Calculated properties

Formula; Symmetry; System; Functional; Remark; Formation energy (charge +1, Fermi level at VBM) [eV]; Formation energy (charge -1, Fermi level at VBM) [eV]
Ag1 In1 Mg2 S4; I-42m; Mg_Ag, in the growth that favours it most; r2SCAN with HSE06 band edges; further charges may be stable; -1.32; 4.81